DFT results

Crystal  System  Functional  Remark  ¹¹⁵In NQCC (C_Q) [MHz]  Asymmetry parameter of the nuclear quadrupole interaction
indium zinc oxide (amorphous, 2 In per 1 Zn)  In atom (bonded to 5 O; to 4 O without the defect; 2.87 Å from the defect) at interstitial H (charge +1; as a hydroxyl; nearest metals In at 2.6 Å, In at 2.7 Å, In at 2.8 Å, In at 2.9 Å and In at 3.0 Å)  r2SCAN  such values missed their lab check, which had only other elements; a learned potential made the glass  200  0.84